Crystal  Theory  Surface energy [J/m2]  measured
(110)-oriented TeZn surface  r²SCAN+rVV10  0.44  surface energy 0.56 J/m² ((110) face, fracture energy, fracture experiments)